According to RPBE-D3(0) on r²SCAN+rVV10 geometries, one H2O molecule on free-standing graphene with a four-atom hole (one C and its three neighbours) (remark: r2SCAN+rVV10 missed its lab check on the few such cases measured; assumes that the spin changes freely; partly strain, at r2SCAN+rVV10's lattice constant) has a ΔE‡ for passage through the sheet from the physisorption well of 3.67 eV.
According to rev-vdW-DF2 on r²SCAN+rVV10 geometries, one He atom on free-standing graphene with a trivacancy (remark: r2SCAN+rVV10 missed its lab check on the few such cases measured; assumes that the spin changes freely; partly strain, at r2SCAN+rVV10's lattice constant) has a ΔE‡ for passage through the sheet from the physisorption well of 1.50 eV.